DFT results

* (-111)-oriented monoclinic HfO2 after surface hydroxylation (2.3 × 10¹⁴ terminal and 2.3 × 10¹⁴ bridging OH groups/cm²), Cl atom (bonded to Nb; Cl-Nb 2.33 Å) of intact adsorbed NbCl5, at a coverage of 0.76/nm²: r2SCAN ΔSCF on r2SCAN+rVV10 geometries (remark: its lab check passed, but had no case like this; a bond of the surface opens) binding energy E_b of the chlorine 2p3/2 level with respect to the vacuum level of the surface without adsorbates (calibrated to one measured line) 203.55 eV
* clean (110) surface of molybdenum, N atom (bonded to 2 C and Si, and to Mo of the surface) of intact adsorbed SiH3(NMe2), at a coverage of 0.89/nm²: r2SCAN+rVV10 (remark: at best metastable, as a reacted form is lower) N–C bond length 1.47 Å, N–Si bond length 1.84 Å, length of the N-Mo bond to the substrate 2.30 Å, height relative to the topmost heavy atom of the surface before adsorption 2.4 Å